Simulation summary

When gaseous Y(iPr-fmd) (name: (N,N'-diisopropylformamidinato)yttrium) is calculated with binary-encounter-Bethe (BEB) theory on Hartree-Fock orbitals with an ωB97M-V threshold (remark: not checked against measurements; Hartree-Fock's electronic state may differ from DFT's), the total electron-impact ionization cross section at 50 eV is 26.5 Å², the total electron-impact ionization cross section at 70 eV is 27.3 Å², the total electron-impact ionization cross section at 100 eV is 26.1 Å², the total electron-impact ionization cross section at 200 eV is 20.4 Å², the total electron-impact ionization cross section at 500 eV is 11.8 Å² and the total electron-impact ionization cross section at 1000 eV is 7.15 Å².